Calculated properties

InBN2 [P-4m2] / AM05 / harmonic average of the effective mass of holes over crystal directions: 0.315 m₀
GaBP2 [P3m1], +2.4% biaxial strain in the (0001) plane / SCAN / harmonic average of the effective mass of holes over crystal directions: 0.312 m₀ / strain energy: 14.13 meV atom⁻¹ / mean biaxial stress (tension positive): 5.749 GPa